DFT results

[DFT-HSE06] Al1 Ga1 Sb2 Se2 Zn2 [P2₁]: computed Eg (direct) = 1.92 eV